Calculated properties

Q: What does DFT-PBEsol give for TiGeSb (#129)?
A: The bulk resistivity at room temperature is 21 μΩ·cm.